Computed values

O_N at the 180° (10-10) domain wall in wurtzite GaN (inversion domain boundary of zigzag IDB* type, charge state +1, wall area per defect 99 Å², wall advancing as a flat plane) was studied in r²SCAN+rVV10 (remark: not checked against measurements; the path didn't fully converge; uncorrected for its images' field, which can attract the wall), where its energy barrier for the DW to step through the point defect, easy direction of motion equals 3.124 eV, its energy barrier for the DW to step through the point defect, hard direction of motion equals 3.400 eV, its Ea for domain-wall motion past the defect (overall, easy direction) equals 3.639 eV and its overall activation energy for the domain wall to cross the defect, harder direction equals 3.651 eV. Within r²SCAN on r²SCAN+rVV10 geometries, Hf_Al at the 180° (10-10) domain wall in wurtzite AlN (zigzag IDB*, εxx = εyy = +4% with z along the polar axis, charge q = +1, 1 defect per 94 Å² of domain wall, wall displaced as a flat plane) (remark: not checked against measurements; uncorrected for its images' field, which can attract the wall) is found to have an energy barrier for the DW to step through the point defect, easy direction of motion of 1.780 eV, an energy barrier for the DW to step through the point defect, hard direction of motion of 1.855 eV, an Ea for domain-wall motion past the defect (overall, easy direction) of 2.148 eV and an overall activation energy for the domain wall to cross the defect, harder direction of 2.181 eV. Hf substituting for Zr at the 180° domain wall on (100) in ferroelectric orthorhombic (Pca2_1) ZrO2 (unflipped tetragonal distortion, zero polar-layer shift across the wall, q = 0, defect at x = 0, y = 0, z = 0 of the nonpolar parent cell, areal density 1/(51 Å²) on the wall, wall migration with oxygen remaining in the same tetrahedral hole) was studied in r²SCAN on r²SCAN+rVV10 geometries (remark: not checked against measurements; the fixed cell favours places midway through a step; depends on the cell's width), where its energy barrier for the DW to step through the point defect, easy direction of motion equals 0.233 eV, its energy barrier for the DW to step through the point defect, hard direction of motion equals 0.233 eV, its Ea for domain-wall motion past the defect (overall, easy direction) equals 0.236 eV and its overall activation energy for the domain wall to cross the defect, harder direction equals 0.236 eV. N substituting for O at the 180° domain wall on (100) in ferroelectric orthorhombic (Pca2_1) ZrO2 (with the tetragonal pattern reversed and the polar layers in register, charge -1, defect at (0.25, 0.25, 0.25) of the non-polar parent's cell, 4-fold O site, one defect per 51 Å² of wall, wall moving with oxygen crossing the cation plane) was studied in r²SCAN on r²SCAN+rVV10 geometries (remark: not checked against measurements; uncorrected for its images' field, which can attract the wall), where its energy barrier for the DW to step through the point defect, easy direction of motion equals 0.034 eV, its energy barrier for the DW to step through the point defect, hard direction of motion equals 0.172 eV, its Ea for domain-wall motion past the defect (overall, easy direction) equals 0.237 eV and its overall activation energy for the domain wall to cross the defect, harder direction equals 0.240 eV. Ca_Al at the 180° (21-30) domain wall in wurtzite AlN (IDB* wall with one kink per 2.5 unit cells, moving by kink propagation, q = -1, wall area per defect 82 Å²) was studied in r²SCAN on r²SCAN+rVV10 geometries (remark: not checked against measurements; uncorrected for its images' field, which can attract the wall), where its energy barrier for the DW to step through the point defect, easy direction of motion equals 0.821 eV, its energy barrier for the DW to step through the point defect, hard direction of motion equals 0.856 eV, its Ea for domain-wall motion past the defect (overall, easy direction) equals 1.300 eV and its overall activation energy for the domain wall to cross the defect, harder direction equals 1.338 eV. Within r²SCAN on r²SCAN+rVV10 geometries, La substituting for Zr at the 180° domain wall on (010) in ferroelectric orthorhombic (Pca2_1) ZrO2 (Pbca-like wall, tetragonal mode reversed, polar layers in registry, charge state -1, defect at (0, 0, 0) in the nonpolar parent cell, one defect per 54 Å² of wall, wall motion with O passing through the cation plane) (remark: not checked against measurements; uncorrected for its images' field, which can attract the wall) is found to have an energy barrier for the DW to step through the point defect, easy direction of motion of 0.709 eV, an energy barrier for the DW to step through the point defect, hard direction of motion of 0.781 eV, an Ea for domain-wall motion past the defect (overall, easy direction) of 0.772 eV and an overall activation energy for the domain wall to cross the defect, harder direction of 0.850 eV. Within r²SCAN+rVV10, V_O at the 180° domain wall parallel to (010) in the polar orthorhombic Pca2₁ phase of Hf0.5Zr0.5O2 (with the tetragonal pattern reversed and the polar layers in register, which is locally Pbca, cations ordered in planes that alternate along c, at +1% biaxial strain across the polar axis, charge 0, defect at (0.25, 0.25, 0.25) of the non-polar parent's cell, 4-fold O site, one defect per 53 Å² of wall, wall moving with oxygen crossing the cation plane) (remark: not checked against measurements) is found to have an energy barrier for the DW to step through the point defect, easy direction of motion of 0.818 eV, an energy barrier for the DW to step through the point defect, hard direction of motion of 0.823 eV, an Ea for domain-wall motion past the defect (overall, easy direction) of 0.818 eV, an overall activation energy for the domain wall to cross the defect, harder direction of 0.823 eV and an activation energy for motion of an equal area of pristine domain wall of 0.780 eV. P_N at the 180° (10-10) domain wall in wurtzite GaN (inversion domain boundary of zigzag IDB* type, charge state 0, wall area per defect 99 Å², wall advancing as a flat plane) was studied in r²SCAN+rVV10 (remark: not checked against measurements), where its energy barrier for the DW to step through the point defect, easy direction of motion equals 3.533 eV, its energy barrier for the DW to step through the point defect, hard direction of motion equals 3.602 eV, its Ea for domain-wall motion past the defect (overall, easy direction) equals 3.711 eV, its overall activation energy for the domain wall to cross the defect, harder direction equals 3.729 eV and its activation energy for motion of an equal area of pristine domain wall equals 3.439 eV. Gd_Al at the 180° (11-20) domain wall in wurtzite AlN ((11-20) armchair IDB, defect in the 0 charge state, 107 Å² of wall per defect, wall constrained to stay flat while moving) was studied in r²SCAN+rVV10 (remark: not checked against measurements), where its energy barrier for the DW to step through the point defect, easy direction of motion equals 1.852 eV, its energy barrier for the DW to step through the point defect, hard direction of motion equals 1.852 eV, its Ea for domain-wall motion past the defect (overall, easy direction) equals 2.192 eV, its overall activation energy for the domain wall to cross the defect, harder direction equals 2.192 eV and its activation energy for motion of an equal area of pristine domain wall equals 2.042 eV. Within LDA on r²SCAN+rVV10 geometries, Sc_Al at the 180° (10-10) domain wall in wurtzite AlN (zigzag IDB*, εxx = εyy = -2% with z along the polar axis, charge q = 0, 1 defect per 92 Å² of domain wall, wall displaced as a flat plane) (remark: not checked against measurements) is found to have an energy barrier for the DW to step through the point defect, easy direction of motion of 3.721 eV, an energy barrier for the DW to step through the point defect, hard direction of motion of 3.784 eV, an Ea for domain-wall motion past the defect (overall, easy direction) of 3.770 eV, an overall activation energy for the domain wall to cross the defect, harder direction of 3.787 eV and an activation energy for motion of an equal area of pristine domain wall of 3.702 eV. V_O at the 180° domain wall parallel to (010) in the polar orthorhombic Pca2₁ phase of HfO2 (with the tetragonal pattern reversed and the polar layers in register, which is locally Pbca, charge +2, defect at (0.25, 0.75, 0.25) of the non-polar parent's cell, 3-fold O site, one defect per 53 Å² of wall, wall moving with oxygen staying in its cation tetrahedron) was studied in HSE06 on r²SCAN+rVV10 geometries (remark: not checked against measurements; the top may be too high, as the path runs back on itself; uncorrected for its images' field, which can attract the wall), where its energy barrier for the DW to step through the point defect, easy direction of motion equals 0.549 eV, its energy barrier for the DW to step through the point defect, hard direction of motion equals 0.622 eV, its Ea for domain-wall motion past the defect (overall, easy direction) equals 1.982 eV and its overall activation energy for the domain wall to cross the defect, harder direction equals 1.983 eV. Within r²SCAN+rVV10, Ge_Al at the 180° (10-10) domain wall in wurtzite AlN (inversion domain boundary of zigzag IDB* type, charge state +1, wall area per defect 93 Å², wall advancing as a flat plane) (remark: not checked against measurements; uncorrected for its images' field, which can attract the wall) is found to have an energy barrier for the DW to step through the point defect, easy direction of motion of 3.332 eV, an energy barrier for the DW to step through the point defect, hard direction of motion of 3.460 eV, an Ea for domain-wall motion past the defect (overall, easy direction) of 3.449 eV and an overall activation energy for the domain wall to cross the defect, harder direction of 3.466 eV. Y substituting for Zr paired with an O vacancy at the 180° domain wall on (010) in polar orthorhombic (Pca2₁) ZrO2 (for a complex in the +1 charge state at (0, 0, 0) and (0.25, -0.25, 0.25) of the nonpolar parent cell, one per 54 Å² of wall, 3-fold oxygen site, tetragonal distortion inverted, polar layers in registry, Pbca-like wall advancing as O moves through the cation plane) was studied in r²SCAN+rVV10 (remark: not checked against measurements; the defect's form is only metastable; uncorrected for its images' field, which can attract the wall), where its energy barrier for the DW to step through the point defect, easy direction of motion equals 0.819 eV, its energy barrier for the DW to step through the point defect, hard direction of motion equals 0.901 eV, its Ea for domain-wall motion past the defect (overall, easy direction) equals 0.882 eV and its overall activation energy for the domain wall to cross the defect, harder direction equals 0.901 eV. Within HSE06 on r²SCAN+rVV10 geometries, Mg in place of Al paired with a vacancy of N at the 180° domain wall on (10-10) in wurtzite AlN (the zigzag inversion boundary IDB*, charge +2, defect at (0.333, 0.667, 0) and (0.333, 0.667, -0.5) of the non-polar parent's cell, one defect per 93 Å² of wall, wall moving held flat) (remark: not checked against measurements; uncorrected for its images' field, which can attract the wall) is found to have an energy barrier for the DW to step through the point defect, easy direction of motion of 2.055 eV, an energy barrier for the DW to step through the point defect, hard direction of motion of 3.348 eV, an Ea for domain-wall motion past the defect (overall, easy direction) of 3.756 eV and an overall activation energy for the domain wall to cross the defect, harder direction of 3.806 eV. Nb in place of Ta at the 180° domain wall on (11-20) in R3c LiTaO3 (the Y wall, charge 0, defect at (0.5, 0.5, 0.5) of the non-polar parent's rhombohedral cell, one defect per 81 Å² of wall) was studied in r²SCAN+rVV10 (remark: not checked against measurements), where its energy barrier for the DW to step through the point defect, easy direction of motion equals 0.151 eV, its energy barrier for the DW to step through the point defect, hard direction of motion equals 0.151 eV, its Ea for domain-wall motion past the defect (overall, easy direction) equals 0.183 eV, its overall activation energy for the domain wall to cross the defect, harder direction equals 0.183 eV and its activation energy for motion of an equal area of pristine domain wall equals 0.130 eV. Zr in place of Al at the 180° domain wall on (10-10) in wurtzite AlN (the zigzag inversion boundary IDB*, charge +1, one defect per 185 Å² of wall, wall moving held flat) was studied in LDA on r²SCAN+rVV10 geometries (remark: not checked against measurements; uncorrected for its images' field, which can attract the wall), where its energy barrier for the DW to step through the point defect, easy direction of motion equals 5.250 eV, its energy barrier for the DW to step through the point defect, hard direction of motion equals 5.284 eV, its Ea for domain-wall motion past the defect (overall, easy direction) equals 5.847 eV and its overall activation energy for the domain wall to cross the defect, harder direction equals 5.848 eV. Within HSE06 on r²SCAN+rVV10 geometries, Nd on the Al site at the 180° domain boundary on the (11-20) plane in wurtzite AlN (armchair polarity-inversion boundary, defect charge 0, one per 107 Å² of interface, migration without kinks or bulging) (remark: not checked against measurements) is found to have an energy barrier for the DW to step through the point defect, easy direction of motion of 1.842 eV, an energy barrier for the DW to step through the point defect, hard direction of motion of 1.842 eV, an Ea for domain-wall motion past the defect (overall, easy direction) of 2.198 eV, an overall activation energy for the domain wall to cross the defect, harder direction of 2.198 eV and an activation energy for motion of an equal area of pristine domain wall of 2.017 eV. Within HSE06 on r²SCAN+rVV10 geometries, Lu in place of Al at the 180° domain wall on (11-20) in wurtzite AlN (the armchair inversion boundary, charge 0, one defect per 107 Å² of wall, wall moving held flat) (remark: not checked against measurements) is found to have an energy barrier for the DW to step through the point defect, easy direction of motion of 1.844 eV, an energy barrier for the DW to step through the point defect, hard direction of motion of 1.844 eV, an Ea for domain-wall motion past the defect (overall, easy direction) of 2.109 eV, an overall activation energy for the domain wall to cross the defect, harder direction of 2.109 eV and an activation energy for motion of an equal area of pristine domain wall of 2.017 eV. Within HSE06 on r²SCAN+rVV10 geometries, La_Ba at the 180° domain wall parallel to (100) in the tetragonal phase of BaTiO3 (strained to match SrTiO3 in a and b, defect carrying charge +1 at (0, 0, 0) in units of the non-polar parent's lattice vectors, sheet density of one defect per 65 Å² of wall, wall translated with a flat profile) (remark: not checked against measurements; the defect partly reverses its neighbours; uncorrected for its images' field, which can attract the wall; may not be converged with the cell's length) is found to have an energy barrier for the DW to step through the point defect, easy direction of motion of 0.289 eV, an energy barrier for the DW to step through the point defect, hard direction of motion of 0.407 eV, an Ea for domain-wall motion past the defect (overall, easy direction) of 0.414 eV and an overall activation energy for the domain wall to cross the defect, harder direction of 0.415 eV. a proton bound to O at the 180° domain wall on (11-20) in R3c LiTaO3 (Y wall, defect charge +1, fractional position (0.625, 0.875, 0.25) in the non-polar parent's rhombohedral cell, areal density one defect per 81 Å²) was studied in PBEsol on r²SCAN+rVV10 geometries (remark: not checked against measurements; the defect changes its form as the wall passes; uncorrected for its images' field, which can attract the wall), where its energy barrier for the DW to step through the point defect, easy direction of motion equals 0.088 eV, its energy barrier for the DW to step through the point defect, hard direction of motion equals 0.111 eV, its Ea for domain-wall motion past the defect (overall, easy direction) equals 0.576 eV and its overall activation energy for the domain wall to cross the defect, harder direction equals 0.601 eV. Within PBEsol on r²SCAN+rVV10 geometries, H substituting for O at the 180° domain wall on (010) in ferroelectric orthorhombic (Pca2_1) HfO2 (tetragonal order parameter of equal sign on both sides, polar layers in registry, charge q = +1, defect at (0.25, 0.75, 0.25) referred to the nonpolar parent cell, O site (CN 3), 53 Å² of wall per defect, wall moves by O shifting within its tetrahedral cation cage) (remark: not checked against measurements; uncorrected for its images' field, which can attract the wall) is found to have an energy barrier for the DW to step through the point defect, easy direction of motion of 0.118 eV, an energy barrier for the DW to step through the point defect, hard direction of motion of 0.118 eV, an Ea for domain-wall motion past the defect (overall, easy direction) of 0.279 eV and an overall activation energy for the domain wall to cross the defect, harder direction of 0.282 eV. Within PBEsol on r²SCAN+rVV10 geometries, a substitutional V atom occupying the Nb site at the (11-20) wall between 180° domains in R3c LiNbO3 (Y wall, defect charge 0, fractional position (0.5, 0.5, 0.5) in the non-polar parent's rhombohedral cell, areal density one defect per 82 Å²) (remark: not checked against measurements) is found to have an energy barrier for the DW to step through the point defect, easy direction of motion of 0.269 eV, an energy barrier for the DW to step through the point defect, hard direction of motion of 0.270 eV, an Ea for domain-wall motion past the defect (overall, easy direction) of 0.389 eV, an overall activation energy for the domain wall to cross the defect, harder direction of 0.389 eV and an activation energy for motion of an equal area of pristine domain wall of 0.172 eV. Si_Ga at the 180° (21-30) domain wall in wurtzite GaN (IDB* wall with one kink per 2.5 unit cells, moving by kink propagation, q = +1, wall area per defect 87 Å²) was studied in PBEsol on r²SCAN+rVV10 geometries (remark: not checked against measurements; uncorrected for its images' field, which can attract the wall), where its energy barrier for the DW to step through the point defect, easy direction of motion equals 1.521 eV, its energy barrier for the DW to step through the point defect, hard direction of motion equals 1.522 eV, its Ea for domain-wall motion past the defect (overall, easy direction) equals 1.521 eV and its overall activation energy for the domain wall to cross the defect, harder direction equals 1.579 eV. Ca substituting for Hf at the 180° domain wall on (010) in ferroelectric orthorhombic (Pca2_1) Hf0.5Zr0.5O2 (Pbca-like wall with tetragonal mode reversed and polar layers in registry, layered cation order along c, q = -2, defect at (0, 0, 0) in the nonpolar parent cell, one defect per 53 Å² of wall, wall motion with O passing through the cation plane) was studied in HSE06 on r²SCAN+rVV10 geometries (remark: not checked against measurements; uncorrected for its images' field, which can attract the wall), where its energy barrier for the DW to step through the point defect, easy direction of motion equals 1.000 eV, its energy barrier for the DW to step through the point defect, hard direction of motion equals 1.036 eV, its Ea for domain-wall motion past the defect (overall, easy direction) equals 1.000 eV and its overall activation energy for the domain wall to cross the defect, harder direction equals 1.036 eV.